Calculations on Ti substituting for Ni (site 1 of 2) in La4Ni3O8 (space group I4/mmm) (1 in 6) with PBEsol+DMFT yield a long-time d-shell moment in the paramagnet (maximum over sites) of 0.936 μB and a highest instantaneous on-site magnetic moment of the d electrons of 1.208 μB.
With PBEsol+DMFT, we obtain for the (010) surface plane of monoclinic MnBSi (space group P2<sub>1</sub>/m, monoclinic) (t<sub>film</sub> = 5.7 Å) a long-time d-shell moment in the paramagnet (maximum over sites) of 1.111 μB, a highest instantaneous on-site magnetic moment of the d electrons of 2.221 μB and a quasiparticle mass enhancement of 1.825.
Calculations on tetragonal NbCrN (space group P4/nmm, tetragonal) with PBEsol+DMFT yield a long-time d-shell moment in the paramagnet (maximum over sites) of 0.125 μB and a highest instantaneous on-site magnetic moment of the d electrons of 1.915 μB.
With PBEsol+DMFT, we obtain for tetragonal CoSi<sub>4</sub> (space group I4/mmm, tetragonal) a long-time d-shell moment in the paramagnet (maximum over sites) of 0.037 μB and a highest instantaneous on-site magnetic moment of the d electrons of 1.279 μB.
Calculations on a Bi-for-Se substitution (Bi<sub>Se</sub>) (4-fold site) in trigonal Cr<sub>4</sub>TiSe<sub>8</sub> (space group P-3m1, trigonal) (1 out of 16) with PBEsol+DMFT yield a long-time d-shell moment in the paramagnet (maximum over sites) of 3.352 μB and a highest instantaneous on-site magnetic moment of the d electrons of 3.588 μB.
With PBEsol+DMFT, we obtain for monoclinic CuBSe<sub>2</sub> (space group C2/m, monoclinic) a long-time d-shell moment in the paramagnet (maximum over sites) of 0.017 μB and a highest instantaneous on-site magnetic moment of the d electrons of 0.435 μB.
Calculations on the (111) surface of Rh3Sn (space group Pm-3m) (6.8 Å film) with PBEsol+DMFT yield a long-time d-shell moment in the paramagnet (maximum over sites) of 0.134 μB, a highest instantaneous on-site magnetic moment of the d electrons of 1.248 μB and a quasiparticle mass enhancement of 1.222.
With PBEsol+DMFT, we obtain for a nanosheet of tetragonal VSiTe (space group P4/nmm, tetragonal) (3L) a long-time d-shell moment in the paramagnet (maximum over sites) of 0.334 μB, a highest instantaneous on-site magnetic moment of the d electrons of 1.899 μB and a quasiparticle mass enhancement of 1.320.
Calculations on hexagonal RhCo<sub>4</sub> (space group P-6m2, hexagonal) with PBEsol+DMFT yield a long-time d-shell moment in the paramagnet (maximum over sites) of 0.856 μB and a highest instantaneous on-site magnetic moment of the d electrons of 1.669 μB.
With PBEsol+DMFT, we obtain for Sc3NiZn2 (space group Cmmm) a long-time d-shell moment in the paramagnet (maximum over sites) of 0.059 μB, a highest instantaneous on-site magnetic moment of the d electrons of 1.020 μB and a quasiparticle mass enhancement of 1.047.
With PBEsol+DMFT, we obtain for V2Sn2S5Se3 (space group Pm) a long-time d-shell moment in the paramagnet (maximum over sites) of 0.958 μB and a highest instantaneous on-site magnetic moment of the d electrons of 1.949 μB.
With PBEsol+DMFT, we obtain for cubic Co<sub>5</sub>Se<sub>8</sub> (space group F-43m, cubic) a long-time d-shell moment in the paramagnet (maximum over sites) of 0.539 μB, a highest instantaneous on-site magnetic moment of the d electrons of 1.584 μB and a quasiparticle mass enhancement of 1.479.
Calculations on a neutral Hf antisite on the Ti site (Hf<sub>Ti</sub>) in cubic ordered Hf<sub>0.5</sub>Ti<sub>0.5</sub>Mn<sub>2</sub> (space group F-43m, cubic) (24-atom supercell) with PBEsol+DMFT yield a long-time d-shell moment in the paramagnet (maximum over sites) of 0.849 μB and a highest instantaneous on-site magnetic moment of the d electrons of 2.206 μB.
With PBEsol+DMFT, we obtain for the (010) surface plane of orthorhombic CrPt<sub>5</sub> (space group Cmmm, orthorhombic) (t<sub>film</sub> = 5.8 Å) a long-time d-shell moment in the paramagnet (maximum over sites) of 3.364 μB and a highest instantaneous on-site magnetic moment of the d electrons of 3.626 μB.
Calculations on a neutral Se vacancy (V<sub>Se</sub>) (next to 4 Mg) in monoclinic BaMg<sub>2</sub>MnSe<sub>4</sub> (space group P2<sub>1</sub>/m, monoclinic) (32-atom supercell) with PBEsol+DMFT yield a long-time d-shell moment in the paramagnet (maximum over sites) of 4.691 μB and a highest instantaneous on-site magnetic moment of the d electrons of 4.725 μB.
Calculations on a Be-for-Cu substitution (Be<sub>Cu</sub>) (4-fold site) in paramelaconite (Cu<sub>4</sub>O<sub>3</sub>) (x_Be = 12.5%) with PBEsol+DMFT yield a long-time d-shell moment in the paramagnet (maximum over sites) of 0.870 μB and a highest instantaneous on-site magnetic moment of the d electrons of 0.958 μB.
With PBEsol+DMFT, we obtain for double perovskite Ba2CoMoO6 a long-time d-shell moment in the paramagnet (maximum over sites) of 2.839 μB and a highest instantaneous on-site magnetic moment of the d electrons of 2.877 μB.
With PBEsol+DMFT, we obtain for tetragonal TiNbWAl (space group P4mm, tetragonal) a long-time d-shell moment in the paramagnet (maximum over sites) of 0.088 μB, a highest instantaneous on-site magnetic moment of the d electrons of 1.740 μB and a quasiparticle mass enhancement of 1.083.
Calculations on W6Mo3Cr3C2N10 (space group Cm) with PBEsol+DMFT yield a long-time d-shell moment in the paramagnet (maximum over sites) of 0.373 μB, a highest instantaneous on-site magnetic moment of the d electrons of 1.935 μB and a quasiparticle mass enhancement of 1.217.
Calculations on Nb substituting for Zr in AlB2-type ZrB2 (space group P6/mmm) (1 in 8) with PBEsol+DMFT yield a long-time d-shell moment in the paramagnet (maximum over sites) of 0.067 μB and a highest instantaneous on-site magnetic moment of the d electrons of 1.677 μB.
With PBEsol+DMFT, we obtain for the (110) surface of MgRuIrGe (space group F-43m) (4.3 Å film) a long-time d-shell moment in the paramagnet (maximum over sites) of 0.521 μB, a highest instantaneous on-site magnetic moment of the d electrons of 1.529 μB and a quasiparticle mass enhancement of 1.371.
Calculations on rhombohedral MnFe<sub>4</sub>Co<sub>3</sub> (space group R-3m, rhombohedral) with PBEsol+DMFT yield a long-time d-shell moment in the paramagnet (maximum over sites) of 3.286 μB and a highest instantaneous on-site magnetic moment of the d electrons of 3.512 μB.
With PBEsol+DMFT, we obtain for a neutral Pd vacancy (V<sub>Pd</sub>) in monoclinic PdNi<sub>3</sub>GeSi<sub>3</sub> (space group Pm, monoclinic) (32-atom supercell) a long-time d-shell moment in the paramagnet (maximum over sites) of 0.033 μB and a highest instantaneous on-site magnetic moment of the d electrons of 0.983 μB.
Calculations on V2MnPd6 (space group C2/m) with PBEsol+DMFT yield a long-time d-shell moment in the paramagnet (maximum over sites) of 3.888 μB and a highest instantaneous on-site magnetic moment of the d electrons of 3.985 μB.